Simulation summary

Mg₂TaPt₃ (P4/mmm) | DFT-PBEsol | elastic tensor component C33: 214.1 GPa | elastic tensor component C44: 103.9 GPa | intraband plasma frequency ωp (isotropic average): 6.000 eV | intraband plasma energy for polarisation parallel to the basal plane: 5.808 eV | Drude plasma energy ħω_p along the c axis: 6.365 eV | mean ρ0 × λ over crystal directions: 10.88 10⁻¹⁶ Ω m²
ordered Mg₀.₅Hg₀.₅SnP₂ (I4̄) | DFT-PBEsol | average electron effective mass: 0.05 m_e
ordered In₀.₂₅Ga₀.₂₅Al₀.₅Sb (P4̄m2) | DFT (r2SCAN) | average electron effective mass: 0.13 m_e
K₂ScInO₄ (P2/m) | DFT (r2SCAN) (remark: without LO-TO splitting) | highest optical phonon frequency at Γ: 523 cm⁻¹
ε-Cu₃Sn (Pmmn), (001) in-plane biaxial strain of +1.6%, no out-of-plane cell relaxation | DFT-PBEsol | density of states within about 0.2 eV of the Fermi energy: 0.271 states/eV per atom | strain energy: 6.174 meV atom⁻¹ | mean biaxial stress (tension positive): 4.332 GPa
NbNi₅ (Cmmm) | hybrid DFT (HSE06) | atomic volume: 11.5 A^3/atom
RbHgP (P4/nmm) | rSCAN (remark: doubtful: it includes the strain energy of another functional's geometry) | formation enthalpy: -0.22 eV per atom
Be₂Al₂Si₂P₅N (P1), uniaxially strained by -3.6% along [100] | SevenNet-l3i5 (machine-learned potential) | strain energy: 5.510 meV atom⁻¹ | σ (uniaxial, tension positive): -3.014 GPa
ordered Cd₀.₂Zn₀.₈Se₀.₄Te₀.₆ (R3m) | rMS-RPBEl | hole effective mass (harmonic mean over directions): 0.215 m_e
HfTaW₂Si₂ (Fmm2) | WC (remark: doubtful: it includes the strain energy of another functional's geometry) | formation enthalpy: -0.39 eV per atom
CsLiS (R3̄m) | DFT-PBEsol | formation enthalpy: -1.07 eV per atom
Pd₂In (R3m) | PET-OMAD-S (machine-learned potential) | wavenumber of the lowest-lying optical phonon at the Brillouin zone centre (negative if imaginary): 96.48 cm⁻¹
Cu₂TlBSe₄ (I4̄) | DFT-PBEsol (remark: without LO-TO splitting) | highest optical phonon frequency at Γ: 518 cm⁻¹
Ca₄TeSF₄ (C2/m) | DFT-PBEsol (remark: without LO-TO splitting) | highest optical phonon frequency at Γ: 333 cm⁻¹
CaAl₂S₄ (R3̄m) | HSE06+D3(BJ) (remark: without LO-TO splitting) | highest optical phonon frequency at Γ: 611 cm⁻¹
BaHfSe₃ (R3̄c), using the BaHfS₃ cell parameters | SOGGA11-X | theoretical smallest valence-to-conduction band gap at the same k-point: 2.742 eV